Within our DFT code (PBE), Nb Σ5(310) GB + C is found to have a grain-boundary energy γ$_{GB}$ of 0.691 J/m², a segregation energy E$_{seg}$ of -1.16 eV per solute, a strengthening/embrittling energy (positive if embrittling) of -1.01 eV per solute and a segregation energy E$_{seg}$ of the most weakly bound solute atom of -1.16 eV.

Within our DFT code (PBE), Σ5(310) Au GB with two segregated C atoms is found to have a grain-boundary energy γ$_{GB}$ of -1.91 J/m², a work of separation (WoS) of 0.954 J/m² and a GB excess volume of 1.04 Å.

Within our DFT code (PBE), Al Σ5(310) with Ni and Y is found to have a grain-boundary energy γ$_{GB}$ of -0.720 J/m², a work of separation (WoS) of 1.99 J/m² and a segregation energy E$_{seg}$ of -0.972 eV per solute.

Within GGA-PBE, the Ta Σ5(310) GB with both B and Be is found to have a grain-boundary energy γ$_{GB}$ of -0.912 J/m², a strengthening/embrittling energy (positive if embrittling) of -1.50 eV per solute, a segregation energy E$_{seg}$ of the most weakly bound solute atom of -2.35 eV and a GB excess volume of 0.476 Å.

Within GGA-PBE, the Σ11(113) grain boundary in platinum with segregated boron is found to have a grain-boundary energy γ$_{GB}$ of 0.055 J/m², a segregation energy E$_{seg}$ of the most weakly bound solute atom of -0.673 eV and a GB excess volume of 0.307 Å.

the Σ11(113) grain boundary in platinum with segregated bismuth was studied in GGA-PBE, where its grain-boundary energy γ$_{GB}$ equals 0.032 J/m², its segregation energy E$_{seg}$ of the most weakly bound solute atom equals -0.729 eV and its GB excess volume equals 0.726 Å.

Within our DFT code (PBE), the iron Σ3(112) CSL boundary decorated with two atoms of zirconium is found to have a grain-boundary energy γ$_{GB}$ of -0.447 J/m², a segregation energy E$_{seg}$ of -0.582 eV per solute and a GB excess volume of 2.27 Å.

Within GGA-PBE, the Σ11(113) grain boundary in gold with segregated boron is found to have a grain-boundary energy γ$_{GB}$ of 0.008 J/m², a work of separation (WoS) of 1.48 J/m², a segregation energy E$_{seg}$ of the most weakly bound solute atom of -0.316 eV and a GB excess volume of 0.316 Å.

the Ir Σ5(310) GB with both B and H was studied in our DFT code (PBE), where its grain-boundary energy γ$_{GB}$ equals -0.050 J/m² and its GB excess volume equals 0.640 Å.

Zr Σ7(21$\bar{3}$0) GB + Au + Cu was studied in GGA-PBE, where its grain-boundary energy γ$_{GB}$ equals -0.043 J/m², its segregation energy E$_{seg}$ equals -0.843 eV per solute, its segregation energy E$_{seg}$ of the most weakly bound solute atom equals -0.865 eV and its GB excess volume equals 0.735 Å.

Within VASP (PBEsol), Σ5(210) Ag GB with two segregated C atoms is found to have a grain-boundary energy γ$_{GB}$ of -1.15 J/m², a work of separation (WoS) of 1.69 J/m² and a GB excess volume of 0.659 Å.

W Σ5(310) with two B was studied in our DFT code (PBE), where its grain-boundary energy γ$_{GB}$ equals -2.03 J/m², its work of separation (WoS) equals 6.08 J/m² and its strengthening/embrittling energy (positive if embrittling) equals -0.822 eV per solute.

Cu Σ5(310) GB + Mo was studied in our DFT code (PBE), where its grain-boundary energy γ$_{GB}$ equals 0.329 J/m², its segregation energy E$_{seg}$ equals -0.727 eV per solute, its strengthening/embrittling energy (positive if embrittling) equals -0.583 eV per solute and its segregation energy E$_{seg}$ of the most weakly bound solute atom equals -0.727 eV.

the Al Σ5(310) GB with both Ca and H was studied in our DFT code (PBE), where its grain-boundary energy γ$_{GB}$ equals -0.712 J/m², its segregation energy E$_{seg}$ equals -0.965 eV per solute and its GB excess volume equals 1.43 Å.